{"compound": "BaPtZn", "space_group": "P63/mmc", "system": "-1% uniaxial strain along [11-20]", "method": "r²SCAN+D3(BJ)", "average volume per atom [Å³/atom]": 25.5}
{"compound": "CsNaCdS2", "space_group": "No. 119", "method": "PBEsol", "directionally averaged hole effective mass (harmonic mean) [m0]": 0.683, "Voigt–Reuss–Hill shear modulus [GPa]": 12.97, "polycrystalline Young's modulus (Hill) [GPa]": 33.00, "elastic tensor component C11 [GPa]": 54.99, "elastic tensor component C12 [GPa]": 13.45}
{"compound": "TiNbNi", "space_group": "No. 46", "method": "PBEsol", "compression modulus [GPa]": 181}
{"compound": "Sr2ScNbO6", "space_group": "No. 148", "method": "HSE06", "unit-cell edge length a [Å]": 5.704, "unit-cell edge length c [Å]": 13.87, "ρ [g/cc]": 5.214, "mean nearest-neighbour (NN) spacing [Å]": 2.104}